* clean NiSi(010) (Pnma setting, b the shortest axis), N atom (bonded to O and Co, and to Si and Ni of the surface) of intact adsorbed Co(CO)3(NO), coverage 0.89 per nm²: RPBE ΔSCF on r2SCAN+rVV10 geometries (remark: its lab check passed, but had no case like this; the thin slab distorts; the surface is metastable, as it has a lower form; partly dissociated, with a bond stretched by over 18%; a bond of the surface opens) nitrogen 1s electron binding energy below the Fermi level after calibration against a single experimental peak 398.62 eV